Computed values

We ran B3LYP on Ni2BrCl3 (P1, no. 1) (P1 order with 50% unlike pairs) and found that its computed VBM–CBM gap is 2.52 eV. When Ga5P2AsSb2 (R3m) is calculated with PET-MAD-S 1.6 (machine-learned potential), the cell volume per atom is 24.1 Å^3/atom. We ran r2SCAN on Y5FeAg4 (P4/mmm, no. 123) and found that its net spin moment is 0.16 μB/atom. We ran r2SCAN on CsKUBr6 (F-43m, no. 216) (remark: doubtful) and found that its electronic DOS in a window of about ±0.2 eV centered on the Fermi energy is 0.935 states/eV per atom and its degree of spin polarisation around E_F is 100 %.